With r2SCAN meta-GGA, we obtain for Co2Zr (space group P63/mmc) a crystal density of 8.28 g/cc, an energy of cohesion of 5.25 eV per atom and a DOS at the Fermi level of 0.921 per eV per atom. As measured, Co2Zr (Fd-3m) has a density of 8.46 g/cm³.

With r2SCAN meta-GGA, we obtain for Ni3Mo2N4 (space group P-1) a crystal density of 8.13 g/cc, an energy relative to competing phases of 62 meV per atom, an energy of cohesion of 5.16 eV per atom and a DOS at the Fermi level of 0.22 per eV per atom.

Calculations on V3ZnO6 (space group Pc) with r²SCAN+U yield a crystal density of 5.14 g/cc and an energy relative to competing phases of 51 meV per atom.

With r2SCAN meta-GGA, we obtain for Sr5Ba3Si16 (space group Pm) a crystal density of 3.32 g/cc, an energy relative to competing phases of 12 meV per atom and an energy of cohesion of 4.16 eV per atom.

With r2SCAN meta-GGA, we obtain for Pd2CoSe2 (space group Ibam) a crystal density of 8.91 g/cc, an energy relative to competing phases of 62 meV per atom, an energy of cohesion of 3.85 eV per atom and a DOS at the Fermi level of 0.48 per eV per atom.

Calculations on LaMg2MnGaP4 (space group P21/m) with r²SCAN+rVV10 yield a crystal density of 4.34 g/cc, an energy relative to competing phases of 242 meV per atom, an energy of cohesion of 3.86 eV per atom and a DOS at the Fermi level of 0.21 per eV per atom.

Calculations on Ca2ZrS4 (space group Pbam) with r²SCAN+rVV10 yield a crystal density of 3.15 g/cc, an energy relative to competing phases of 17 meV per atom and an energy of cohesion of 5.42 eV per atom.

With r2SCAN meta-GGA, we obtain for Pd9Te8 (space group Fm-3m) a crystal density of 7.93 g/cc, an energy relative to competing phases of 101 meV per atom, an energy of cohesion of 3.52 eV per atom and a DOS at the Fermi level of 0.88 per eV per atom.

With r²SCAN+rVV10, we obtain for AuCAs (space group P63mc) a crystal density of 10.56 g/cc, an energy relative to competing phases of 473 meV per atom and an energy of cohesion of 4.40 eV per atom.

With r²SCAN+U, we obtain for MnHgCu3SbO6 (space group C2) a crystal density of 6.91 g/cc, an energy relative to competing phases of 101 meV per atom and a DOS at the Fermi level of 0.08 per eV per atom.

With r2SCAN meta-GGA, we obtain for Fe3Y2Si4 (space group Cmcm) a crystal density of 5.23 g/cc, an energy relative to competing phases of 13 meV per atom, an energy of cohesion of 5.13 eV per atom and a DOS at the Fermi level of 0.32 per eV per atom.

With r2SCAN meta-GGA, we obtain for ZrSrO3 (space group Imma) a crystal density of 5.41 g/cc, an energy relative to competing phases of -33 meV per atom and an energy of cohesion of 6.79 eV per atom. Measurements on ZrSrO3 (Pnma) find a density of 5.48 g/cm³.

Calculations on Ni2SrO4 (space group P21/m) with r²SCAN+U yield a crystal density of 5.30 g/cc and an energy relative to competing phases of 78 meV per atom.

With r²SCAN+U+rVV10, we obtain for MnRhO5Se (space group P212121) a crystal density of 5.84 g/cc and an energy relative to competing phases of 29 meV per atom.

With r2SCAN meta-GGA, we obtain for Ni2B (space group I4/mcm) a crystal density of 8.32 g/cc, an energy of cohesion of 5.45 eV per atom and a DOS at the Fermi level of 0.573 per eV per atom. In the lab, it shows a density of 7.9 g/cm³ (298 K).

Calculations on TiSn2As4 (space group P3m1) with r²SCAN+rVV10 yield a crystal density of 6.36 g/cc, an energy relative to competing phases of 70 meV per atom, an energy of cohesion of 3.74 eV per atom and a DOS at the Fermi level of 0.35 per eV per atom.

With r²SCAN+rVV10, we obtain for AlGe5Bi2 (space group R-3m) a crystal density of 6.31 g/cc, an energy relative to competing phases of 120 meV per atom, an energy of cohesion of 3.52 eV per atom and a DOS at the Fermi level of 0.23 per eV per atom.

With r2SCAN meta-GGA, we obtain for TaSn2Tl2O5 (space group P4mm) a crystal density of 8.24 g/cc, an energy relative to competing phases of 67 meV per atom, an energy of cohesion of 5.02 eV per atom and a DOS at the Fermi level of 0.08 per eV per atom.

Calculations on GaPdCo (space group Pnma) with r2SCAN meta-GGA yield a crystal density of 9.63 g/cc, an energy relative to competing phases of 180 meV per atom, an energy of cohesion of 4.15 eV per atom and a DOS at the Fermi level of 0.37 per eV per atom.

Calculations on Mn7C3 (space group P63mc) with r2SCAN meta-GGA yield a crystal density of 7.10 g/cc, an energy of cohesion of 4.52 eV per atom and a DOS at the Fermi level of 0.24 per eV per atom. As measured, Mn7C3 (Pnma) has a density of 7.35 g/cm³ (X-ray density).

With r²SCAN+rVV10, we obtain for ZnFeAl2Te6 (space group P2) a crystal density of 5.41 g/cc, an energy relative to competing phases of 52 meV per atom, an energy of cohesion of 3.28 eV per atom and a DOS at the Fermi level of 0.12 per eV per atom.

With r²SCAN+U, we obtain for CuScO3 (space group R3c) a crystal density of 4.97 g/cc and an energy relative to competing phases of 130 meV per atom.

With r²SCAN+rVV10, we obtain for MoNi2Se5 (space group C2/m) a crystal density of 6.77 g/cc, an energy relative to competing phases of 97 meV per atom, an energy of cohesion of 4.08 eV per atom and a DOS at the Fermi level of 0.31 per eV per atom.

Calculations on AuRuTa2 (space group Fm-3m) with r2SCAN meta-GGA yield a crystal density of 16.25 g/cc, an energy relative to competing phases of 375 meV per atom, an energy of cohesion of 6.32 eV per atom and a DOS at the Fermi level of 0.85 per eV per atom.

Calculations on SnNb (space group P213) with r2SCAN meta-GGA yield a crystal density of 8.70 g/cc, an energy relative to competing phases of 57 meV per atom, an energy of cohesion of 4.96 eV per atom and a DOS at the Fermi level of 0.41 per eV per atom.

Calculations on Al2Au5SrAs (space group Pmma) with r2SCAN meta-GGA yield a crystal density of 11.19 g/cc, an energy relative to competing phases of 42 meV per atom, an energy of cohesion of 3.75 eV per atom and a DOS at the Fermi level of 0.27 per eV per atom.

Calculations on CuMoS2 (space group P2/c) with r²SCAN+rVV10 yield a crystal density of 5.96 g/cc, an energy relative to competing phases of 271 meV per atom and an energy of cohesion of 4.54 eV per atom.

Calculations on HfLa2O4 (space group R-3m) with r2SCAN meta-GGA yield a crystal density of 7.06 g/cc, an energy relative to competing phases of 81 meV per atom, an energy of cohesion of 7.06 eV per atom and a DOS at the Fermi level of 0.06 per eV per atom.

Calculations on Cu2Sb (space group Fm-3m) (spin polarisation off) with r²SCAN+rVV10 yield a crystal density of 7.70 g/cc, an energy of cohesion of 3.52 eV per atom and a DOS at the Fermi level of 0.351 per eV per atom. In the lab, Cu2Sb (cuprostibite, P4/nmm) shows a density of 8.42 g/cm³ (calculated from cell, natural mineral, X-ray).

With r2SCAN meta-GGA, we obtain for PtNiCo6 (space group P-6m2) a crystal density of 11.10 g/cc, an energy relative to competing phases of 23 meV per atom, an energy of cohesion of 4.88 eV per atom and a DOS at the Fermi level of 0.47 per eV per atom.

Calculations on NiCuF8 (space group C2/c) with r2SCAN meta-GGA yield a crystal density of 4.08 g/cc, an energy relative to competing phases of 61 meV per atom and an energy of cohesion of 2.95 eV per atom.

Calculations on InMoF6 (space group R-3) with r2SCAN meta-GGA yield a crystal density of 4.69 g/cc, an energy relative to competing phases of 8 meV per atom and an energy of cohesion of 4.33 eV per atom.